{"compound": "TiMo₃S₅Se₃", "space_group": "P3m1", "system": "tellurium incorporated on the selenium sublattice (Te_{Se}) (site 3 of 3), site fraction 1/9", "method": "vdW-DF-C09", "remark": "doubtful: it includes the strain energy of another functional's geometry", "substitution energy E_sub [eV]": 0.87}
{"compound": "Au5Cu2", "space_group": "C2/c", "system": "(001) surface, 7.3 Å film", "method": "r2SCAN+SOC", "remark": "doubtful: the cells may differ in a second way, such as a distortion that only some of them made, so their differences needn't come from the stated change", "work function Φ [eV]": 4.95}
{"compound": "TaIr", "space_group": "Pmma", "system": "W substituting for Ir (site 1 of 2), 1 in 12", "method": "MS-PBEl", "remark": "doubtful: it includes the strain energy of another functional's geometry", "substitution energy E_sub [eV]": 1.92}
{"compound": "monoclinic Ga₂Se₃", "system": "chlorine incorporated on the selenium sublattice (Cl_{Se}) (site 2 of 3), site fraction 1/30", "method": "HSE06", "remark": "doubtful: it includes the strain energy of another functional's geometry", "substitution energy E_sub [eV]": 1.45}
{"compound": "Hf₄Co₇Ge₆", "space_group": "Im-3m", "system": "lead incorporated on the germanium sublattice (Pb_{Ge}), site fraction 1/12", "method": "r²SCAN", "D(E) averaged from about 0.4 eV below to about 0.4 eV above EF [states/eV per atom]": 0.503}
{"compound": "(110) MgHfIr₂ surface", "space_group": "P4/mmm", "system": "11.4-Å-thick slab", "method": "SCAN+rVV10", "work function Φ [eV]": 4.73}
{"compound": "(001) Au₂Ga₅ surface", "space_group": "C2/c", "system": "12.3-Å-thick slab", "method": "r²SCAN", "work function Φ [eV]": 4.38}
{"compound": "(11-20) CoNiCu₂ surface", "space_group": "R-3m", "system": "4.9-Å-thick slab", "method": "optB88-vdW", "work function Φ [eV]": 4.46}
{"compound": "HgPb₂Br₄", "space_group": "C2/m", "system": "neutral antisite bromine on the mercury sublattice (Br_{Hg}), 35 atoms/cell", "method": "r²SCAN", "computed largest gap near EF [eV]": 2.324, "computed gap between the highest occupied and lowest unoccupied levels [eV]": 0.000}
{"compound": "A15 Ta₃Au", "space_group": "Pm-3n", "system": "zinc incorporated on the gold sublattice (Zn_{Au}), site fraction 1/8", "method": "r2SCAN+rVV10", "substitution energy E_sub [eV]": 0.11}
{"compound": "In4N2PAs", "space_group": "P3m1", "system": "Si substituting for P, 1 in 4", "method": "r²SCAN", "D(E) averaged from about 0.4 eV below to about 0.4 eV above EF [states/eV per atom]": 0.136}
{"compound": "(110) Fe₃Al₅ surface", "space_group": "P4/mmm", "system": "8.3-Å-thick slab", "method": "PBEsol", "D(E) averaged from about 0.2 eV below to about 0.2 eV above EF [states/eV per atom]": 0.708, "spin polarization near the Fermi level [%]": -52.36, "largest single-site spin moment (m_max) [μB]": 1.732}
{"compound": "Sr₃Nb₂O₇", "space_group": "I4/mmm", "system": "vanadium incorporated on the niobium sublattice, site fraction 1/4", "method": "optB86b-vdW", "D(E) averaged from about 0.4 eV below to about 0.4 eV above EF [states/eV per atom]": 0.236, "spin polarization near the Fermi level [%]": 7.69, "total magnetization of the cell [μB]": 2.457, "largest single-site spin moment (m_max) [μB]": 1.818}
{"compound": "La₃Pt₂Pd₂Ge₄", "space_group": "Immm", "system": "neutral vacancy on the lanthanum sublattice (V_{La}) (14-fold site), vs. pure elements, 33 atoms/cell", "method": "r2SCAN+SOC", "remark": "doubtful: it includes the strain energy of another functional's geometry", "energy of formation [eV]": 4.51}
{"compound": "SrNi₆P₂", "space_group": "P4/mmm", "system": "neutral native nickel interstitial (Niᵢ), 36 atoms/cell", "method": "r²SCAN", "remark": "doubtful", "total magnetization of the cell [μB]": 6.598}
{"compound": "(101) Rb₂VCl₄Br₂ surface", "space_group": "I4/mmm", "system": "11.5-Å-thick slab", "method": "HISS", "IP [eV]": 7.60}